First-principles data

Sc<sub>5</sub>Si<sub>3</sub> [No. 193], (11-22) surface plane
functional: r2SCAN+rVV10
E<sub>vac</sub> − E<sub>F</sub>: 3.6 eV

Zr<sub>5</sub>Sn<sub>3</sub>C [No. 193], (10-10) surface plane
functional: r2SCAN meta-GGA
E<sub>vac</sub> − E<sub>F</sub>: 4.3 eV

Zr<sub>5</sub>Te<sub>4</sub> [No. 87], (120) surface plane
functional: r2SCAN meta-GGA
E<sub>vac</sub> − E<sub>F</sub>: 3.5 eV

Ti<sub>4</sub>SiN<sub>2</sub> [No. 63], (023) surface plane
functional: r2SCAN meta-GGA
E<sub>vac</sub> − E<sub>F</sub>: 3.6 eV